First-principles data

r2SCAN with HSE06 band edges predicts that interstitial P in alpha-Si3N4 [P31c] (in the growth that favours it most, with chemical potentials relative to the elements of 0 eV for P) (remark: a lower state may be missing; not checked against measurements) has a defect formation energy at the valence band maximum (q = +2) of 0.81 eV, a defect formation energy at the valence band maximum (q = +1) of 2.81 eV, a defect formation energy at the valence band maximum (q = 0) of 5.35 eV, a defect formation energy at the valence band maximum (q = -1) of 8.87 eV, a defect formation energy at the valence band maximum (q = -2) of 13.81 eV and a defect formation energy at the valence band maximum (q = -3) of 18.74 eV.
ωB97M-V//ωB97X-D3(BJ) predicts that the gas-phase ion-pair formation e⁻ + Zr(NEtMe) → Zr⁻ + NEtMe⁺ (rearranged) + e⁻ (remark: not checked against measurements; a ground state's spin is unsure; an atom's spin-orbit lowering may be too small) has a thermochemical threshold E_th(0 K) of 8.28 eV.
r2SCAN with a full core hole predicts that an O atom (neighbours Zn at 1.90 Å (which has 3 O), Ga at 1.94 Å (4 O), Zn at 1.98 Å (4 O), In at 2.48 Å (6 O)) in low-density a-InGaZnO4 model with ρ = 4.75 g·cm⁻³ (undefected host, quenched structure no. 2, broadening width 1 eV, energies corrected to reproduce the experimental peak in ZnO) (remark: not checked against measurements; a learned potential made the glass) has an O K-edge σ_abs at peak 1 of 2 of 1.01 Mb and an O K-edge XAS peak cross-section (peak 2 of 2) of 1.16 Mb.
rev-vdW-DF2//r2SCAN+rVV10 gives the reaction MoO2Cl2 → MoO2Cl* + Cl* on native oxide of molybdenum, modeled as amorphous MoO3 with 4.1 OH per nm² (A = 1.46 nm² per cell) (remark: not checked against measurements; one patch of a glass that a learned potential made; the product isn't quite the equation's) a reaction energy to the adsorbed products, relative to the separated reactants of -0.46 eV.
scalar-relativistic r2SCAN predicts that an isolated pair of neutral C and Zr atoms (lowest electronic state found, spin-unrestricted) has a ⟨S²⟩ at 1.5 Å of 0.25.
GGA-PBEsol predicts that randomly distributed Si_Ti substitutional defects in pentatitanium trisilicide [P6_3/mcm, hexagonal] (Ti-site fraction 10%, overall site fraction 6.2/100) has a r.m.s. atomic displacement √⟨u²⟩ relative to the lattice sites of 0.13 Å and a largest principal strain against the perfect crystal at equal volume (in any cell, uncertain by up to 2 points) of 0.9 %.
ωB97M-V//ωB97X-D3(BJ) gives gaseous InCl(NH2) (name: amidochloroindium) a weight of In-centered 5s orbitals in the vertical-ionization hole orbital of 40 %, a weight of In-centered 5p orbitals in the vertical-ionization hole orbital of 20 %, a weight of N-centered 2p orbitals in the vertical-ionization hole orbital of 16 %, a weight of Cl-centered 3p orbitals in the vertical-ionization hole orbital of 15 %, a portion of the vertically ionised orbital falling outside the shells occupied in the free atoms of 6 % and a r_rms of the orbital vacated on vertical ionisation of 2.0 Å.
r2SCAN+rVV10//rev-vdW-DF2 gives the reaction Al(N(CH3)2)(C2H5)* → Al(N(CH3)2)* + C2H5* on Al/Sc-terminated Al3Sc(111) (remark: this method puts whole depositions too far uphill) a reaction energy with each species adsorbed separately of 0.45 eV.
r2SCAN+rVV10 predicts that the reaction GeH4(g) → GeH3* + H* (dissociative adsorption) at the two atoms of one dimer (bare Ge and bare Ge) on adsorbate-free Ge0.875Sn0.125(001)-(2×1) with its in-plane lattice constrained to that of Ge (−1.9%) (A = 2.56 nm² per surface cell) (remark: one random arrangement of the alloy) has a ZPE contribution to the surface reaction barrier E_a, referenced to the adsorbed reactant of -0.05 eV, a zero-point vibrational energy (ZPVE) correction to the TS energy, relative to the separated reactants of -0.03 eV, a zero-point energy correction to the adsorption energy before reaction of 0.02 eV and a ZPE correction to the reaction energy, separated reactants → product of 0.03 eV.
GGA-PBEsol predicts that the band of the bend of SiH bonded to Ge and two Si (2 modes per cell) at the reacting site after the step SiH2Cl* → SiH* + HCl(g) (at two bonded surface atoms (Ge-SiH2Cl and Ge-H)) on otherwise hydrogen-terminated Si(110) surface (in-plane cell area of 1.3 nm²) (remark: the product may have lower forms) has an intensity-weighted average harmonic wavenumber of 596 cm⁻¹.
CCSD(T)//ωB97X-D3(BJ) gives the gas-phase dissociative ionization e⁻ + CHFClI → CHFCl⁺ + I + 2 e⁻ a thermochemical threshold E_th(0 K) of 10.45 eV.
TASK on r2SCAN+rVV10 geometries gives an MFM capacitor at V = 0 (film: Pca21 Hf0.5Zr0.5O2 (001), both electrodes: W (110)) (8 cation planes thick, ordered alloy, bcc W strained to fit the film, single domain, polarization counted from cubic fluorite, with Si in place of all the outermost cations at its top interface, polarized away from the top interface) (remark: not checked against measurements; an interface reacted) an out-of-plane internal field E_int in the film (positive if parallel to the polarization) of 2.0 MV/cm.